With r²SCAN, we obtain for FrK2F3 in P-3m1 (+2.4% uniaxial strain along [0001], other dimensions held) a wavenumber of the lowest-lying optical phonon at the Brillouin zone centre (negative if imaginary) of 49.52 cm⁻¹, an average ε_∞ of 2.156, a direction-averaged n(0) of 1.468 and a signed birefringence (n_ε − n_ω) of -0.030.
With r2SCAN+D3(BJ), we obtain for H3SBr in R3m (remark: doubtful: it relaxed to a cell whose proportions differ from the given one's by over 8%) a calculated bandgap energy of 4.86 eV.